DFT-r2SCAN gives cubic Ru (Fm-3m) (under uniaxial compression along [111], all other stress components relaxed) a σ<sub>true</sub> (compression positive) at compressive strain ε = 0.8% of 5.00 GPa, a σ<sub>true</sub> (compression positive) at compressive strain ε = 2% of 13.0 GPa and a σ<sub>true</sub> (compression positive) at compressive strain ε = 4% of 28.0 GPa.